Calculated properties

At the r2SCAN level, Ba3Sr4O7 in Immm (-3.6% uniaxial strain along [001], other dimensions held) shows a calculated band gap of 2.79 eV.
According to r2SCAN, Ca3MgSe4 in P-43m has a highest zone-centre vibration of the computed cell of 262.5 cm⁻¹ and an energy of mixing from MgSe and CaSe in the F-43m structure of 23.56 meV/atom.